Simulation summary

Calculations on RhTa7Nb7ReO40 (P1) with r²SCANh yield a total magnetic moment per atom of 0.0 μB/atom.
With RPBE, we obtain for the (112) surface plane of orthorhombic Sc<sub>2</sub>Ni<sub>2</sub>In (No. 71) a RPBE molecular adsorption energy of N<sub>2</sub> of -0.29 eV.
Calculations on monoclinic Ga<sub>3</sub>AlO<sub>6</sub> (No. 8) with r2SCAN yield a ΔE<sub>f</sub> of -2.4 eV/atom.
Calculations on trigonal Ta<sub>3</sub>In<sub>2</sub>C<sub>2</sub> (No. 164) with r2SCAN yield a computed band gap of 0.0 eV.
With r2SCAN, we obtain for monoclinic NaGaH<sub>3</sub> (No. 14) a total magnetic moment per atom of 0.0 μB/atom.
With r²SCAN+rVV10, we obtain for tetragonal AgMgCdAlS<sub>4</sub> (No. 82) a ρ of 3.72 g cm⁻³, an E<sub>hull</sub> (compound itself excluded from the hull) of 20 meV atom⁻¹ and a cohesion energy of 3.85 eV/atom.
With r2SCAN, we obtain for Hf5N4Te3 (P-6m2) a total magnetic moment per atom of 0.0 μB/atom.
With r²SCAN+rVV10, we obtain for hexagonal Nb<sub>2</sub>Se<sub>3</sub> (No. 194) a total magnetic moment per atom of 0.0 μB/atom.
With r2SCAN, we obtain for hexagonal Hf<sub>2</sub>Hg (No. 194) a total magnetic moment per atom of 0.0 μB/atom.
With r²SCAN+rVV10, we obtain for the (10-11) surface plane of rhombohedral AcO (No. 166) a vacuum work function of 2.9 eV.
When NaNbO3 (rhombic, Pbcm) is measured, the formation enthalpy is -1325 kJ/mol (298 K). Calculations on orthorhombic NaNbO<sub>3</sub> (No. 62) with r2SCAN yield a ΔE<sub>f</sub> of -2.8 eV/atom.
With r2SCAN, we obtain for orthorhombic Cs<sub>2</sub>Ba<sub>4</sub>Sc<sub>20</sub>Hf<sub>2</sub>Ge<sub>6</sub>N<sub>17</sub> (No. 71) (remark: the magnetic order is undecided) a largest local moment of 0.07 μB, a magnetization of 0.02 T and an absolute value of the spin polarization at E<sub>F</sub> of 16 %.
Calculations on monoclinic BiRuS (No. 14) (elements: metals) with r²SCAN+rVV10 yield a minimum site-exchange energy of two unlike atoms of 4.78 eV.
Calculations on monoclinic Ag<sub>2</sub>Hg<sub>2</sub>SiSe<sub>3</sub>S<sub>2</sub> (No. 5) with r2SCAN yield a ρ of 6.30 g cm⁻³, an E<sub>hull</sub> (compound itself excluded from the hull) of 41 meV atom⁻¹ and a cohesion energy of 2.82 eV/atom.
Calculations on monoclinic TlLa<sub>11</sub>Nb<sub>4</sub>O<sub>28</sub> (No. 6) with HSE06 yield a ΔE<sub>f</sub> of -3.2 eV/atom.
With PBEsol, we obtain for rhombohedral Na<sub>2</sub>Hf<sub>3</sub>N<sub>4</sub> (No. 166) a ρ of 8.38 g cm⁻³, an E<sub>hull</sub> (compound itself excluded from the hull) of 39 meV atom⁻¹ and a total density of states (TDOS) at E<sub>F</sub> of 0.19 per eV per atom.